{"formula": "glassy InGaZnO4", "case": "Ga atom (with a share of the trapped electrons; neighbours O at 1.88, 1.88, 1.90, 2.07 and 2.09 Å; nearest metal In at 2.93 Å; 2.24 Å from the defect) at an O vacancy (charge 0; the missing O was bonded to 3 In and 1 Ga; nearest metals In at 1.7 Å, In at 2.2 Å, Ga at 2.2 Å, In at 2.3 Å and Ga at 3.5 Å)", "xc": "HSE06 on r2SCAN geometries", "remark": "such values missed their lab check; a learned potential made the glass; it may ionize in a larger cell", "⁷¹Ga NMR quadrupolar coupling parameter C_Q [MHz]": -20.6, "EFG asymmetry parameter η": 0.58}
{"formula": "glassy Ga2O3", "case": "Ga atom (bonded to 4 O at 1.80 to 1.84 Å), defect-free, melt-quenched sample 4", "xc": "LAK on r2SCAN geometries", "remark": "such values missed their lab check; a learned potential made the glass", "⁷¹Ga NMR quadrupolar coupling parameter C_Q [MHz]": 13.8}